Computed values

2H-WTe2 (space group P63/mmc), sheet, 2 layers
functional: r2SCAN
ionization energy: 4.7 eV

Tl3AsSe2S (space group Cm), (010) surface, 14.4 Å film
functional: WC
ionization energy: 4.5 eV

As2Se3 (space group C2/m), sheet, 1 layer
functional: PW91
ionization energy: 5.2 eV

tin dioxide (space group P3221), (0001) surface, 10.4 Å film
functional: PBEsol
ionization energy: 7.4 eV
measured: SnO2 (P42/mnm): ionisation energy 8.6 eV

1T-hafnium diselenide, 2D sheet, 4 layers
functional: HSE06@PBE
ionization energy: 5.9 eV

GaF3 (space group R-3c), (10-10) surface, 4.3 Å film
functional: PBEsol
ionization energy: 9.9 eV

BiSn2Sb3Te8 (space group Pm), 2D sheet, 2 layers
functional: LDA
ionization energy: 4.9 eV

α-tin monoxide (space group P4/nmm), 2D sheet, 4 layers
functional: PBE+D3(BJ)
ionization energy: 4.2 eV
measured: SnO (P4/nmm): ionisation energy 4.65 eV (film, p-type, measured in air, photoelectron spectroscopy in air)

ZrSSe (space group C2/m), 2D sheet, 2 layers
functional: LDA
ionization energy: 6.1 eV

cuprite-type silver(I) oxide, (111) surface, 8.1 Å film
functional: HSE06
ionization energy: 5.7 eV

quartz-type germania, (0001) surface, 5.8 Å film
functional: PBE+D3(BJ)
ionization energy: 8.2 eV

Hf2ZrSe6 (space group P-31m), sheet, 2 layers
functional: PBE+D3(BJ)
ionization energy: 5.5 eV

zinc-blende tin carbide, (110) surface, 7.1 Å film, hydrogen-capped
functional: PBE+D3
ionization energy: 4.6 eV

In2PBr (space group Pmn21), 2D sheet, 2 layers
functional: LDA
remark: doubtful: the k-points may have missed a band edge, or a crossing of bands
ionization energy: 5.9 eV

BN (space group Fmm2), sheet, 2 layers
functional: PBE0@PBE
ionization energy: 6.9 eV

wolframite indium tantalate, (001) surface, 5.2 Å film
functional: PBEsol
ionization energy: 6.9 eV

α-V2O5 (space group Pmmn), (010) surface, 5.8 Å film
functional: PBE
ionization energy: 6.6 eV

ordered AlP0.5Sb0.5 (space group P3m1), (11-20) surface, 18.4 Å film
functional: PBEsol
ionization energy: 4.7 eV

wurtzite-derived magnesium germanium nitride, (010) surface, 16.6 Å film
functional: PBE
ionization energy: 5.5 eV

SnSi5 (space group Imm2), (010) surface, 5.9 Å film, hydrogen-capped
functional: r2SCAN
ionization energy: 4.5 eV

AlGa2P2As (space group P3m1), (11-20) surface, 7.9 Å film
functional: r2SCAN+D3(BJ)-ATM
ionization energy: 5.6 eV

Zn4Mg2S3Te3 (space group Cm), (010) surface, 6.2 Å film
functional: PBEsol
ionization energy: 5.8 eV

ordered Ga0.5Al0.5P0.5Sb0.5 (space group R3m), (11-20) surface, 6.2 Å film
functional: HSE06@PBE
ionization energy: 5.4 eV

KSbO2 (space group C2/c), (001) surface, 9.2 Å film
functional: HSE06
ionization energy: 5.1 eV